First-principles data

HSE06 hybrid DFT gives the hydrogen interstitial in Al2CS (space group P-4m2, #115) a transition level above valence band (+1/0) of 1.15 eV and a transition level below conduction band (+1/0) of 0.04 eV.

HSE06 hybrid DFT predicts that a native zinc interstitial in LiNbO3-type zinc tin trioxide (space group R3c, #161) (remark: further charges may be stable) has a transition level above valence band (+2/+1) of 3.09 eV, a transition level below conduction band (+2/+1) of 0.05 eV, a transition level above valence band (+1/0) of 3.13 eV and a transition level below conduction band (+1/0) of 0.01 eV.